First-principles data

Fe₃Co₂Ni (P2/m)
functional: DFT (r2SCAN)
density of states within about 0.4 eV of the Fermi level: 0.648 states/eV per atom
spin polarisation near the Fermi level: -62.59 %
largest spin moment on one atom: 2.958 μB

antiperovskite Sr₃PbO (Pm-3m)
functional: DFT (r2SCAN)
highest zone-centre vibration of the computed cell: 240.7 cm⁻¹

Sn₂GeSeTe₂ (P3m1), substitutional In on the Sn site (next to 6 Te), 12.5% In
functional: DFT (PBEsol)
lattice constant a: 4.250 Å
lattice constant c: 10.59 Å
mean distance from the doped site to its 6 nearest neighbours: 3.126 Å
change in volume per atom: -1.014 %

BP (boron phosphide), (110)-oriented film, about 10 Å thick, with As for the outermost P
functional: DFT (PBE)
ionization potential: 5.0 eV

H₂Mg₂SiO₅ (Cm)
functional: HSE06@PBE
calculated widest gap near the Fermi level: 6.157 eV
calculated gap between filled and empty levels: 6.157 eV

GeBi₂Te₄ (R-3m), 2D form, 1 layer
functional: LAK
calculated smallest direct gap: 1.319 eV
lab value: bulk GeBi2Te4 (R-3m): band gap 0.18 eV

Ga₂Te₂Se (Cc)
functional: DFT (PBE)
mean electron effective mass: 0.15 electron masses

In₃Ga₃As₅Sb (P3m1), neutral missing Ga atom (site 2 of 3), 36-atom cell
functional: r2SCAN+D4
remark: doubtful: the moment doesn't fit the electron count, so bands are partly filled on this k-mesh
net spin moment of the cell: 0.771 μB
largest spin moment on one atom: 0.049 μB

SrPd2Ge2 (I4/mmm), (100) surface, 4.4 Å film
functional: DFT (PBEsol)
surface energy: 1.0 J/m²

SnBiSbSe₄, substitutional Ge on the Bi site in a sheet, 1 in 4
functional: DFT (PBEsol)
calculated widest gap near the Fermi level: 0.245 eV
calculated gap between filled and empty levels: 0.000 eV

SiAl2 (P-3m1)
functional: LAK
density of states within about 0.4 eV of the Fermi level: 0.376 states/eV per atom

MoReS₃Se (P3m1)
functional: PBE+D3(BJ)
lattice constant a: 3.135 Å
lattice constant c: 12.35 Å

Li₆GeMoO₈ (P2)
functional: DFT (PBE)
lattice constant a: 4.973 Å
lattice constant b: 6.083 Å
lattice constant c: 5.076 Å
β of the conventional cell: 107.7 °

ordered W₀.₅Mo₀.₅C (Pmm2), substitutional B on the C site (next to 2 Mo and 4 W), 1 in 16
functional: DFT (r2SCAN)
remark: doubtful: it includes the strain energy of another functional's geometry
substitution energy: 0.8 eV

Cd6Hg2MgZnTe10 (Pm)
functional: DFT (PBE)
formation energy: -0.4 eV per atom

TiCoSi (Pnma)
functional: DFT (PBEsol)
density of states within about 0.4 eV of the Fermi level: 0.766 states/eV per atom